Calculated properties

Within SevenNet-0 (machine-learned potential), the point defect Pb_{Al} in SrNiAl2 (R-3m) (1-in-16 replacement) is found to have a substitution energy of 0.79 eV.

Pd substituting for Co in Co2Al3Si (Fd-3m) (1 in 8) was studied in PBEsol, where its substitution energy equals 0.57 eV.

The point defect Ga_{Sn} (3-fold site) in SnSTe (R3m) (1-in-8 replacement) was studied in r2SCAN, where its substitution energy equals 0.05 eV.

Within PBEsol, ScHfRuIr (Imm2) is found to have an average volume per atom of 16.4 Å³/atom.